Computed values

monoclinic In4As2NP (Cm, No. 8)
functional: DFT (r2SCAN)
shortest In–neighbor distance in the first coordination shell: 2.228 Å
longest In–neighbour distance in the first coordination sphere: 2.568 Å

InAlGa2TeSe3 (Cm)
functional: r²SCAN+D3(BJ)
shortest In–neighbor distance in the first coordination shell: 2.577 Å
longest In–neighbour distance in the first coordination sphere: 2.761 Å

monoclinic In4N2PAs (Pm, No. 6)
functional: DFT (r2SCAN)
shortest In–neighbor distance in the first coordination shell: 2.166 Å
longest In–neighbour distance in the first coordination sphere: 2.574 Å

In2GaAlP4 (Cm)
functional: DFT (r2SCAN)
shortest In–neighbor distance in the first coordination shell: 2.505 Å
longest In–neighbour distance in the first coordination sphere: 2.557 Å

monoclinic RbK2InCl4 (P2/m, No. 10)
functional: DFT (r2SCAN)
shortest In–neighbor distance in the first coordination shell: 3.224 Å
longest In–neighbour distance in the first coordination sphere: 3.236 Å

monoclinic Y4In3GaSe2 (Pm, No. 6)
functional: DFT (r2SCAN)
shortest In–neighbor distance in the first coordination shell: 2.605 Å
longest In–neighbour distance in the first coordination sphere: 2.728 Å

In4Sn (C2/m), -1.5% biaxial strain in the (001) plane
functional: DFT (r2SCAN)
remark: doubtful
shortest In–neighbor distance in the first coordination shell: 3.246 Å

monoclinic InAl3N3As (Pm, No. 6)
functional: DFT (r2SCAN)
shortest In–neighbor distance in the first coordination shell: 2.190 Å
longest In–neighbour distance in the first coordination sphere: 2.517 Å